- Ca2InGa3Al4 (No. 115): DFT-r2SCAN lattice constant a 4.384 Å, lattice constant c 10.96 Å
- BeAg2SiS4 (No. 82): DFT-r2SCAN lattice constant a 5.628 Å, lattice constant c 9.650 Å